Computed values

With DFT (PBEsol), we obtain for Cl diffusing along the Σ7 (321) grain boundary with symmetric tilt about [-111] in face-centred cubic Cu (remark: the same calculation in r2SCAN missed its lab check) a migration energy of the substitutional chlorine–copper vacancy complex along [-111] of 1.02 eV and a migration energy of the substitutional chlorine–copper vacancy complex along [1-45] of 1.02 eV.